DFT results

Ge<sub>4</sub>S<sub>3</sub>Te (space group R3m) was studied in DFT (PBEsol) (remark: doubtful: the cell is unstable against strain in DFT), where its elastic stiffness c11 equals 48.72 GPa, its elastic stiffness c12 equals 70.94 GPa, its elastic stiffness c13 equals 8.39 GPa, its elastic stiffness c33 equals 42.16 GPa and its elastic stiffness c44 equals 13.24 GPa.

Within PET-OMAD-S (machine-learned potential), MgHf<sub>2</sub>In (space group Fm-3m) is found to have an elastic stiffness c11 of 87.76 GPa, an elastic stiffness c12 of 95.16 GPa and an elastic stiffness c44 of 79.29 GPa.

Hg<sub>3</sub>BeSe<sub>2</sub>Te<sub>2</sub> (space group R3m) was studied in PET-MAD-S 1.6 (machine-learned potential), where its elastic stiffness c11 equals 46.60 GPa, its elastic stiffness c12 equals 46.83 GPa, its elastic stiffness c13 equals 33.60 GPa, its elastic stiffness c33 equals 93.66 GPa and its elastic stiffness c44 equals 14.46 GPa.

Ca<sub>3</sub>Sc<sub>2</sub>Os (space group P4/mmm) was studied in SevenNet-0 (machine-learned potential), where its elastic stiffness c11 equals 76.95 GPa, its elastic stiffness c12 equals 31.97 GPa, its elastic stiffness c13 equals 27.87 GPa, its elastic stiffness c33 equals 42.10 GPa and its elastic stiffness c44 equals 1.83 GPa.

Within DFT (PBEsol), Ag<sub>2</sub>InBO<sub>4</sub> (space group I-4) (remark: doubtful: the cell is unstable against strain in DFT) is found to have an elastic stiffness c11 of 148.7 GPa, an elastic stiffness c12 of 139.1 GPa, an elastic stiffness c13 of 122.9 GPa, an elastic stiffness c33 of 153.1 GPa and an elastic stiffness c44 of -268.6 GPa.

Na2PtO2 (space group P-3m1) was studied in DFT (r2SCAN) (remark: doubtful: the cell is unstable against strain in DFT), where its elastic stiffness c11 equals 17.49 GPa, its elastic stiffness c12 equals 120.8 GPa, its elastic stiffness c13 equals 9.92 GPa, its elastic stiffness c33 equals 36.48 GPa and its elastic stiffness c44 equals 2.64 GPa.

Within PET-MAD-S 1.6 (machine-learned potential), Ra2ZnSO6 (space group Fm-3m) is found to have an elastic stiffness c11 of 127.2 GPa, an elastic stiffness c12 of 149.4 GPa and an elastic stiffness c44 of 113.5 GPa.

CaSnN2 (space group I-42d) was studied in DFT (PBEsol) (remark: doubtful: the cell is unstable against strain in DFT), where its elastic stiffness c11 equals 239.7 GPa, its elastic stiffness c12 equals 69.34 GPa, its elastic stiffness c13 equals 80.89 GPa, its elastic stiffness c33 equals 68.40 GPa and its elastic stiffness c44 equals 58.39 GPa.

CdCN2 (space group R-3m) was studied in DFT (PBEsol) (remark: doubtful: it relaxed to a cell whose proportions differ from the given one's by over 8%), where its elastic stiffness c11 equals 119.4 GPa, its elastic stiffness c12 equals 61.50 GPa, its elastic stiffness c13 equals 81.27 GPa, its elastic stiffness c33 equals 264.3 GPa and its elastic stiffness c44 equals 11.79 GPa.

CdAlB<sub>4</sub> (space group P6/mmm) was studied in DFT (PBEsol) (remark: doubtful: the cell is unstable against strain in DFT), where its elastic stiffness c11 equals 458.0 GPa, its elastic stiffness c12 equals 89.10 GPa, its elastic stiffness c13 equals 75.54 GPa, its elastic stiffness c33 equals 180.4 GPa and its elastic stiffness c44 equals -41.55 GPa.

Within PET-OMAD-S (machine-learned potential), Mg2PI (space group R3m) (remark: doubtful: the cell is unstable against strain in DFT) is found to have an elastic stiffness c11 of 88.80 GPa, an elastic stiffness c12 of 27.22 GPa, an elastic stiffness c13 of 8.25 GPa, an elastic stiffness c33 of 70.03 GPa and an elastic stiffness c44 of -64.93 GPa.

Within DFT (PBEsol), CaCu<sub>2</sub>SiTe<sub>4</sub> (space group I-42m) (remark: doubtful: the cell is unstable against strain in DFT) is found to have an elastic stiffness c11 of 66.52 GPa, an elastic stiffness c12 of 53.12 GPa, an elastic stiffness c13 of 42.20 GPa, an elastic stiffness c33 of 44.52 GPa and an elastic stiffness c44 of -46.01 GPa.

Within SevenNet-0 (machine-learned potential), Ta<sub>5</sub>Pt<sub>2</sub> (space group I4/mmm) is found to have an elastic stiffness c11 of 209.8 GPa, an elastic stiffness c12 of 210.6 GPa, an elastic stiffness c13 of 176.6 GPa, an elastic stiffness c33 of 205.0 GPa and an elastic stiffness c44 of 30.37 GPa.

RhTi<sub>3</sub> (space group Pm-3m) was studied in DFT (PBEsol) (remark: doubtful: the cell is unstable against strain in DFT), where its elastic stiffness c11 equals 118.1 GPa, its elastic stiffness c12 equals 176.9 GPa and its elastic stiffness c44 equals -22.69 GPa.

Within PET-OMat-S (machine-learned potential), Na<sub>2</sub>TlSbSe<sub>4</sub> (space group I-42m) is found to have an elastic stiffness c11 of 35.71 GPa, an elastic stiffness c12 of 12.72 GPa, an elastic stiffness c13 of 11.71 GPa, an elastic stiffness c33 of 18.21 GPa and an elastic stiffness c44 of 4.70 GPa.

LaAuZnGa<sub>2</sub> (space group I-4m2) was studied in MACE-MPA-0 (machine-learned potential), where its elastic stiffness c11 equals 131.4 GPa, its elastic stiffness c12 equals 35.55 GPa, its elastic stiffness c13 equals 67.34 GPa, its elastic stiffness c33 equals 105.8 GPa and its elastic stiffness c44 equals -44.10 GPa.